Computed values

With DFT-r2SCAN, we obtain for YMn2Al (No. 26) a total magnetic moment per atom of 0.00 μB/atom.

With r2SCAN+rVV10, we obtain for KNpCl6 (No. 148) a 3p-projected electron count per K site in the occupied bands of 6.0, a centroid of the occupied K 3p PDOS (E_VBM = 0) of -12.31 eV, a 6d-projected electron count per Np site in the occupied bands of 2.4, a 5f-projected electron count per Np site in the occupied bands of 3.8, a centroid of the occupied Np 5f PDOS (E_VBM = 0) of -1.17 eV and a 3p-projected electron count per Cl site in the occupied bands of 5.3.

With DFT-r2SCAN, we obtain for CaLa2Zn2 (P4/mbm) a plasma energy of 2.58 eV, a root-mean-square Fermi velocity of 2.96 ×10⁵ m/s, a λ × ρ_0 of 25.0 ×10⁻¹⁶ Ω m², a minimum plasma energy ħω_p of 2.23 eV, a plasma frequency along the direction where it is highest of 3.17 eV and a resistivity scaling figure of merit ρλ for the best axis of 17.1 ×10⁻¹⁶ Ω m².

Calculations on Sr8RhGa2 (No. 12) with DFT-r2SCAN yield a total magnetic moment per atom of 0.00 μB/atom.

With DFT-r2SCAN, we obtain for VAuGa2 (No. 123) a mean local plus induced spin moment per V atom of 1.81 Bohr magnetons.

With DFT-r2SCAN, we obtain for KTlBaF6 (No. 163) a non-SOC r2SCAN band gap of 4.50 eV.

Calculations on Mg2FeO4 (Fd-3m) with DFT-HSE06 yield a max. abs. magnetic moment per Fe atom (within atomic spheres) of 3.56 Bohr magnetons.

Calculations on B1 CaPo with r2SCAN shifted to the HSE06 gap + SOC yield a refractive index n (λ → ∞) of 2.75, a clamped-ion dielectric permittivity ε(∞) of 7.56, a refractive index at 589 nm of 3.37, a photon energy at which the direct absorption coefficient reaches 1 μm⁻¹ of 1.83 eV, a computed absorption onset energy minus bandgap of 0.55 eV and a photon energy at which the direct absorption coefficient reaches 10 μm⁻¹ of 2.33 eV.

Calculations on Sr2PtSnO6 (No. 14) with DFT-r2SCAN yield a mean atomic volume of 12.8 A^3/atom.

With DFT-r2SCAN, we obtain for MgHf (No. 129) a CIE 1976 lightness of 83, an a* (CIELAB colour) of 0.00, a CIE 1976 b* coordinate of 0.00 and a CIELAB chroma C* of 0.00.

With r2SCAN+rVV10, we obtain for C14H19NO (No. 7) an electron effective mass along a of 1.2 m0, a conduction-band effective mass normal to the (001) plane of 12 m0 and an electron effective mass along b of 14 m0.

Calculations on NiRhZn4 (No. 12) with DFT-r2SCAN yield a CIE 1976 lightness of 79, an a* (CIELAB colour) of 0.00, a CIE 1976 b* coordinate of 10 and a CIELAB chroma C* of 10.

With DFT-r2SCAN, we obtain for CaLaPuN3 (P21/m) a mean atomic volume of 16.3 A^3/atom.

Calculations on CaLaAuGe (No. 216) with DFT-r2SCAN yield an E_f of -0.86 eV per atom.

With DFT-r2SCAN, we obtain for Sr5Si3H (No. 140) an E_f of -0.52 eV per atom.

With r2SCAN + SOC, we obtain for SiP2O7 (No. 176) an energy separation of the spin-split valence bands of 0.00 meV, a k-linear spin-splitting coefficient of the valence band of 0.00 eV Å, a conduction-band spin splitting of 0.00 meV and a SOC-induced spin-splitting parameter α (conduction band) of 0.00 eV Å.

Calculations on TbRu2CP (No. 63) with DFT-r2SCAN yield an E_f of -0.80 eV per atom.

With r2SCAN+U+rVV10, we obtain for Ra2NiBr6 (No. 14) an E_f of -1.88 eV per atom.

Calculations on NH4BeCl3 (No. 1) with r2SCAN+rVV10 yield a computed minimum direct band gap of 5.87 eV.

With r2SCAN+U, we obtain for Ag2PbFeF8 (No. 10) an electron density-of-states effective mass of 4.7 m0, a N_c at room temperature of 2.6e+20 cm⁻³, an energy difference from the first conduction band to the next with the same spin of 3.35 eV, an exchange splitting between the conduction band minima of the two spin channels of 2.15 eV, a valence-band hole effective mass of 6.6 m0 and a density of states effective mass of holes of 5.1 m0.

With r2SCAN+rVV10, we obtain for BaPdP (P21/c) a m_e* of 0.95 m0.

Calculations on CeNiSn (No. 194) with DFT-r2SCAN yield a Ni-site V_zz of 6.53 ×10²¹ V/m², an EFG asymmetry parameter η at the Ni site of 0.02, a modulus of the nickel nuclear quadrupole coupling e²Qq/h of 25.6 MHz, a highest nuclear quadrupole resonance frequency of nickel of 12.8 MHz, a Sn-site V_zz of 15.8 ×10²¹ V/m² and an EFG asymmetry parameter η at the Sn site of 0.00.

With DFT-r2SCAN, we obtain for Mn2Rh5AlB2 (No. 127) a 3d-projected electron count per Mn site in the occupied bands of 5.4, a mean energy of the filled manganese 3d states measured from the Fermi level of -2.96 eV, a 4d-projected electron count per Rh site in the occupied bands of 8.3, a mean energy of the filled rhodium 4d states measured from the Fermi level of -3.04 eV, a 3p-projected electron count per Al site in the occupied bands of 2.2 and a mean energy of the filled aluminum 3p states measured from the Fermi level of -3.78 eV.

With DFT-r2SCAN, we obtain for Sc2Fe12P7 (No. 6) a 3d-projected electron count per Sc site in the occupied bands of 2.1, a mean energy of the filled scandium 3d states measured from the Fermi level of -2.91 eV, a 3d-projected electron count per Fe site in the occupied bands of 6.8, a mean energy of the filled iron 3d states measured from the Fermi level of -2.81 eV, a 3p-projected electron count per P site in the occupied bands of 3.9 and a mean energy of the filled phosphorus 3p states measured from the Fermi level of -5.40 eV.

With r2SCAN + SOC, we obtain for Ga3O3(AsO4) (No. 160) an energy separation of the spin-split valence bands of 0.00 meV and a conduction-band spin splitting of 0.00 meV.

With r2SCAN+U, we obtain for ZnTiV(PO4)3 (No. 9) a m_e* of 34.00 m0.

With r2SCAN+U, we obtain for ZnNiPt2O6 (Cmmm) a modulus of the nickel nuclear quadrupole coupling e²Qq/h of 71.2 MHz and a highest nuclear quadrupole resonance frequency of nickel of 35.6 MHz.

With DFT-r2SCAN, we obtain for Ta6MoCr (I4/mmm) a reflectivity at 450 nm of 51 %, a reflectivity at 550 nm of 49 %, a reflectivity at 633 nm of 53 % and a reflectivity at 650 nm of 54 %.

Calculations on Na2ZnSiO4 (No. 7) with DFT-r2SCAN yield an elastic stiffness C11 of 132 GPa, an elastic stiffness C12 of 39.4 GPa, an elastic stiffness C13 of 70.2 GPa, an elastic stiffness C22 of 125 GPa, an elastic stiffness C23 of 84.3 GPa and an elastic stiffness C33 of 132 GPa.

Calculations on CuCrZrS4 (No. 10) with DFT-r2SCAN yield an energy above the ground-state hull of 75 meV per atom, a cohesion energy of 4.72 eV per atom and a theoretical density of 4.34 g/cm3.

Calculations on C3H7CdNO6 (No. 33) with r2SCAN+rVV10 yield a hole effective mass along a of 26 m0, a hole effective mass along the c axis of 32 m0 and an effective mass of holes in the b direction of 36 m0.

Calculations on Mg6Pd2Pt (No. 164) with DFT-r2SCAN yield a 4d-projected electron count per Pd site in the occupied bands of 9.7, a mean energy of the filled palladium 4d states measured from the Fermi level of -3.17 eV, a 5d-projected electron count per Pt site in the occupied bands of 9.5 and a mean energy of the filled platinum 5d states measured from the Fermi level of -3.29 eV.